Formula  Space group  System  Method  Remark  Result
beta-MoTe$_{2}$  -  isolated Ag solute atom  r2SCAN+rVV10  it replaces Te  heat of solution at saturation 1.33 eV; change of volume -5.0 Å³ per solute atom
hexagonal Zr$_{2}$N$_{2}$Se  P6$_{3}$/mmc  Fe on the Zr site (Fe$_{Zr}$)  r2SCAN with HSE06 band edges  further charges may be stable  zero phonon line (electron capture at charge 0) 0.94 eV; relaxation energy (electron capture at charge 0) 0.43 eV; mean phonon energy (electron capture at charge 0) 66 meV; lower bound on the Huang Rhys factor (electron capture at charge 0) 6.5; classical barrier to nonradiative capture (electron capture at charge 0) 0.15 eV; emission peak if radiative (electron capture at charge 0) 0.50 eV
monoclinic MgZn$_{3}$S$_{4}$  Pm  neutral vacant Zn site (Vac$_{Zn}$), under Zn-rich growth conditions, 1a site at x = 0.5, y = 0, z = 0.66  DFT (r2SCAN)  -  change of net moment 0.0 μB
monoclinic Na$_{2}$BeB$_{2}$O$_{5}$  C2/c  vacant Na site (Vac$_{Na}$)  DD-RSH-CAM  further charges may be stable  transition level above valence band (0/-1) 2.89 eV; transition level below conduction band (0/-1) 6.75 eV
tetragonal LaFeAsO(102)  -  terminated by FeO over As  DFT (r2SCAN)  -  surface energy 0.8 J/m2
Al₃CuPr(112) slab  I4mm  top layer Cu, then PrAl₂  DFT (r2SCAN)  -  work function 3.8 eV
orthorhombic Rb$_{5}$GeP$_{3}$(101)  Pnma  terminated by RbP over 2 Rb, from the bulk band edges  hybrid DFT (HSE06)  -  electron affinity 1.4 eV
Mn2Co4GaSi  R-3m  (11-20) surface, ending in Mn2Co4GaSi over Mn2Co4GaSi  DFT (r2SCAN)  -  work function 4.8 eV
monoclinic SrPt$_{2}$S$_{4}$(100)  P2$_{1}$/m  terminated by Sr over 2 S, from the bulk band edges  hybrid DFT (HSE06)  -  electron affinity 3.5 eV
Ge$_{x}$Pb$_{1-x}$Te (x = 0.629)  R3m  random solid solution  hybrid DFT (HSE06)  -  gaps to the conduction edge at other points (near k = (0.37, 0, 0.44)) 1.25 eV; gaps to the conduction edge at other points (zone-boundary point k = (0, 0, 1.5)) 1.52 eV
hexagonal Hf$_{2}$S(0001)  P6$_{3}$/mmc  terminated by half a layer of S over Hf  DFT (r2SCAN)  -  surface energy 1.5 J/m2
Ag2GeTe2S  Cmc21  (110) surface, ending in GeTeS over Ag, from the bulk band edges  r2SCAN+rVV10  -  electron affinity 5.0 eV
orthorhombic YF$_{3}$  -  vacant F site (Vac$_{F}$), defect on 8d at 0.17, 0.56, 0.88, under the growth conditions where it forms most easily  r2SCAN with HSE06 band edges  further charges may be stable  formation energy with Fermi level at valence band top (charge +1) -6.46 eV; formation energy with Fermi level at valence band top (charge 0) 0.83 eV; formation energy with Fermi level at valence band top (charge -1) 9.11 eV
orthorhombic YPdAl$_{2}$(001)  Cmcm  terminated by Al over YPd  DFT (r2SCAN)  -  outer atoms move out from slab middle (Al) -0.19 Å
orthorhombic Sr$_{6}$Co(CN$_{2}$)$_{2}$N$_{3}$(010)  P2$_{1}$2$_{1}$2  terminated by half a layer of N over C, from the bulk band edges  DFT (r2SCAN)  -  ionization energy 2.8 eV
Cr2(CN2)3  R-3c  (10-11) surface, ending in N over CN  DFT (r2SCAN)  -  outer atoms move out from slab middle (N) -0.12 Å
orthorhombic MgTa$_{2}$O$_{6}$  Pbcn  interstitial H atom (H$_{i}$)  r2SCAN with HSE06 band edges  -  zero phonon line (hole capture at charge 0) 4.59 eV; relaxation energy (hole capture at charge 0) 0.98 eV; mean phonon energy (hole capture at charge 0) 83 meV; lower bound on the Huang Rhys factor (hole capture at charge 0) 11.8; classical barrier to nonradiative capture (hole capture at charge 0) 3.31 eV; emission peak if radiative (hole capture at charge 0) 3.61 eV
KNa2YSi6O15  Imma  N on O's site, site 8h at 0 0.12 0.41  r2SCAN with HSE06 band edges  further charges may be stable  emission width at 300 K (electron capture at charge 0) 0.87 eV
tetragonal ZnAl$_{2}$Te$_{4}$(110)  I-4  terminated by half a layer of AlTe$_{2}$ over Te, from the bulk band edges  r2SCAN+rVV10  -  ionization energy 6.0 eV
Bi2GeO5  Cmc21  (110) surface, ending in Bi over O and O, from the bulk band edges  hybrid DFT (HSE06)  -  electron affinity 1.9 eV
triclinic C$_{16}$H$_{15}$NO$_{3}$S$_{2}$  P-1  F on the O site (F$_{O}$), 2i site at (0.31, 0.59, 0.28), in equilibrium with the host's decomposition products  r2SCAN+rVV10 with HSE06 band edges  -  formation energy with Fermi level in mid gap 1.68 eV
orthorhombic ScTa$_{4}$B$_{6}$(010)  Cmmm  terminated by B over Ta, Ta, B and B  DFT (r2SCAN)  -  tensile surface stress averaged over directions 3.0 N/m
tetragonal BeZnSi$_{2}$P$_{4}$  I-4  Si-on-Be antisite (Si$_{Be}$)  r2SCAN with HSE06 band edges  further charges may be stable  unpaired electrons (charge +2) 0.00; unpaired electrons (charge +1) 1
10H-ZnS  P63mc  interstitial H  hybrid DFT (HSE06)  -  transition level above valence band (+1/-1) 2.23 eV; transition level below conduction band (+1/-1) 1.15 eV